First-principles data

Crystal & Symmetry & System & Functional & Remark & Result & lab value \\
\hline
Ir7V & Fm-3m, no. 225 & neutral N_i, 32-site supercell, μ_Ir at the Ir-rich limit & HSE06 hybrid DFT & doubtful: it includes the strain energy of another functional's geometry & defect formation enthalpy ΔHf 1.97 eV & - \\
PPtTm & P-6m2, no. 187 & - & DFT-LDA & - & DOS within ~0.2 eV of EF 5.546 states/eV per atom; average Fermi velocity 0.500 10⁵ m/s; spin polarization near the Fermi level -92.05 %; max. atomic spin moment ms 1.361 μ_B & - \\
ordered In0.375Al0.625P & R3m, no. 160 & - & DFT-LDA & - & calculated widest band gap in the vicinity of the Fermi level 1.122 eV; calculated HOMO-LUMO gap 1.122 eV & - \\
Au2PRbSe4 & I222, no. 23 & - & PET-OMAD-S (machine-learned potential) & - & formation enthalpy -0.31 eV/atom & - \\
B2La2N2NiRh & P-4m2, no. 115 & neutral Va_N, cell size N_atoms = 32 & r2SCAN meta-GGA & - & average outward movement of the atoms coordinating the defect site 0.271 Å; largest displacement of a host atom 0.271 Å & - \\
silver indium selenide & R-3m, no. 166 & Zn_In, 1 out of 7 & WC & - & DOS within ~0.4 eV of EF 0.398 states/eV per atom & - \\
Hf3S4Se4V & Pm, no. 6 & 2D sheet, 2 monolayers & rVV10 & - & calculated bandgap energy 0.00 eV & - \\
ilmenite-type CuVO3 & R-3 & Pb substituting for V, 1 in 8 & r2SCAN meta-GGA & - & calculated HOMO-LUMO gap 0.000 eV & - \\
BiF2Sr2 & I4/mmm, no. 139 & (101) slab, t_film = 15.5 Å & r2SCAN meta-GGA & - & surface energy σ 0.65 J/m^2 & - \\
AlCu3 & P63/mmc, no. 194 & (10-10) slab, t_film = 8.9 Å & optB86b-vdW & doubtful & work function Φ 4.64 eV & - \\
strontium titanate & R3m, no. 160 & - & HSE06 hybrid DFT & - & calculated bandgap energy 3.56 eV & SrTiO3 (cubic perovskite, Pm-3m): band gap 3.2 eV \\
Ba2BiNbO6 & C2/m, no. 12 & Sb_Bi, 1 out of 4 & mBEEF & doubtful: it includes the strain energy of another functional's geometry & energy of substitution -0.51 eV & - \\
Hf2MnRh & Fm-3m, no. 225 & - & PBEsol+SOC & - & DOS within ~0.2 eV of EF 0.405 states/eV per atom & - \\
Sr2Rh4AgSn3 & P-4m2 & neutral Ag-on-Rh antisite (site 2 of 3), 30-atom cell, from the pure elements & HSE06 hybrid DFT & doubtful: it includes the strain energy of another functional's geometry & defect formation enthalpy ΔHf 1.56 eV & - \\
Mo2NbV & Fm-3m, no. 225 & (110) slab, t_film = 8.8 Å & r2SCAN meta-GGA & - & surface energy σ 2.75 J/m^2 & - \\
Au3Cu & Pm-3m & Ta substituting for Au, 1 in 24 & r2SCAN meta-GGA & - & unit-cell edge length a 4.014 Å; average bond length at the dopant site (12 nearest neighbors) 2.799 Å; relative change in volume per atom 0.112 % & - \\
ordered Cd0.25Zn0.75Te & P1, no. 1 & Hg_Cd, 1 out of 4 & HSE06 hybrid DFT & - & calculated widest band gap in the vicinity of the Fermi level 1.792 eV; calculated HOMO-LUMO gap 1.792 eV & - \\
TiNb3CN3 & Pm-3m & P substituting for C, 1 in 4 & OFR2 & - & DOS within ~0.4 eV of EF 0.424 states/eV per atom & - \\
KNaSe2Zn & C2/c, no. 15 & (001) slab, t_film = 10.8 Å & DFT-LDA & - & valence band maximum below the vacuum level 4.50 eV & - \\
calcium zirconate & R-3, no. 148 & - & DFT (PBEsol) & - & shear modulus (VRH average) 60.46 GPa; Young's modulus (Voigt–Reuss–Hill average) 157.9 GPa; elastic modulus C11 261.4 GPa; elastic modulus C12 131.2 GPa; elastic modulus C13 77.83 GPa & CaZrO3 (Pnma): Young's modulus 180 GPa (ceramic) \\
CuPt2W & P4/mmm, no. 123 & - & SOGGA & - & calculated bandgap energy 0.00 eV & - \\
Ge2Hf3Ni2Si2Zr & Cm, no. 8 & - & r2SCAN meta-GGA & - & formation enthalpy -0.85 eV/atom & - \\
BaCoRhSn2 & P4/nmm, no. 129 & - & optB86b-vdW & - & calculated bandgap energy 0.00 eV & - \\
Au3Mn & - & slab model of the (0001) surface, thickness ~9 Å, Pd replacing the outermost Au atoms & HSE06 hybrid DFT & - & max. atomic spin moment ms 4.628 μ_B & - \\